Simulation summary

## Ge2 W1 (space group No. 139)
LDA results
electronic density of states near the Fermi level (within about 0.4 eV): 0.267 states/eV per atom

## TaNb3Al12 (space group P2/m), Ga substituting for Al (site 1 of 6), 1 in 24
r2SCAN results
electronic density of states near the Fermi level (within about 0.4 eV): 0.154 states/eV per atom

## As3 Nb5 P3 Ta1 (space group No. 44), neutral P-on-As antisite defect (site 3 of 3), 48-atom supercell
r2SCAN+SOC results
electronic density of states near the Fermi level (within about 0.4 eV): 0.236 states/eV per atom

## Ga2 N1 V3 (space group No. 213), C substitutional on N, substitution level 1/4
PBEsol results
electronic density of states near the Fermi level (within about 0.4 eV): 0.607 states/eV per atom

## Sc4Te4Se (space group C2/m), P substituting for Te (5-fold site), 1 in 12
HSE06 results
electronic density of states near the Fermi level (within about 0.4 eV): 0.333 states/eV per atom

## Sc3Mn2IrSnGe2 (space group Amm2)
PBEsol results
electronic density of states near the Fermi level (within about 0.4 eV): 0.724 states/eV per atom
spin polarisation near the Fermi level: -31.85 %
maximum local spin moment: 2.597 Bohr magnetons
mixing energy relative to Sc3Mn2IrGe3 and Sc3Mn2IrSn3 in the Amm2 structure: 32.17 meV atom⁻¹

## As6 Ca3 Hf2 Y1 (space group No. 12), neutral Ca vacancy defect (site 2 of 2), 36-atom supercell
PBEsol results
electronic density of states near the Fermi level (within about 0.4 eV): 0.383 states/eV per atom

## Al4 Mo2 Sc1 (space group No. 139)
PBEsol results
electronic density of states near the Fermi level (within about 0.4 eV): 0.495 states/eV per atom
arithmetic mean of the Voigt and Reuss shear moduli: 90.98 GPa
polycrystalline Young's modulus (Hill): 225.4 GPa
c11: 247.4 GPa
c12: 107.9 GPa
c13: 68.04 GPa